DFT results

[r2SCAN+rVV10] orthorhombic Sb₂S₃, point defect Mgᵢ: nearest-neighbor Mg-S distance (charge state +2) = 2.35 Å, nearest-neighbor Mg-S distance (charge state 0) = 2.35 Å